Computed values

Cd3Be5S4Se4 (P3m1), pressurized to 16 GPa by rVV10 => mean electron mass 0.18 electron masses
RbCaClBr2 (Cmcm) by PET-MAD-S 1.6 (machine-learned potential) => volume 32 Å³ per atom
CoNi3SiGe (P-6m2) by DFT-r2SCAN => energy of formation -0.3 eV per atom
I2Br (C2), [100] axis strained uniaxially by -1% by HSE06+D3 (remark: doubtful: it relaxed to a cell whose proportions differ from the given one's by over 8%) => calculated smallest direct gap 2.550 eV, hole mass (harmonic mean over directions) 1.506 m_e, energy relative to the unstrained cell 0.145 meV/atom, uniaxial stress, positive in tension -0.043 GPa